Computed values

According to r2SCAN, a (100)-oriented monoclinic Sc5NO5 surface (C2/m) (thickness t = 9.4 Å) has a density of states within about 0.2 eV of the Fermi level of 0.512 states/eV per atom.

According to r2SCAN, a sheet of orthorhombic MoTaS4 (Pmma) (1 layer thick) has a density of states within about 0.2 eV of the Fermi level of 0.395 states/eV per atom.

At the r2SCAN level, a (001)-oriented tetragonal PtCo surface (P4/nmm) (thickness t = 7.2 Å) shows a density of states within about 0.2 eV of the Fermi level of 1.055 states/eV per atom, a spin polarisation near the Fermi level of -68.62 % and a largest spin moment on one atom of 2.092 μB.

According to rMS-RPBEl, a (110)-oriented orthorhombic AlFe surface (Imma) (thickness t = 9.6 Å) has a density of states within about 0.2 eV of the Fermi level of 0.692 states/eV per atom, a spin polarisation near the Fermi level of -33.44 % and a largest spin moment on one atom of 2.621 μB.

At the r2SCAN+D3(BJ) level, trigonal Ga2AgPd2Sc (P-3m1) shows a density of states within about 0.2 eV of the Fermi level of 0.393 states/eV per atom.

According to MGGAC, a (10-10)-oriented hexagonal CdPdLa surface (P-62m) (thickness t = 6.6 Å) has a density of states within about 0.2 eV of the Fermi level of 0.852 states/eV per atom.

According to PBEsol, the (110) surface of Ti2TaSn (P4/mmm) (7.2 Å film) has a density of states within about 0.2 eV of the Fermi level of 1.017 states/eV per atom.

According to HSE06, trigonal IrScBaO6 (P312) has a density of states within about 0.2 eV of the Fermi level of 0.303 states/eV per atom, a spin polarisation near the Fermi level of 100 % and a largest spin moment on one atom of 0.991 μB.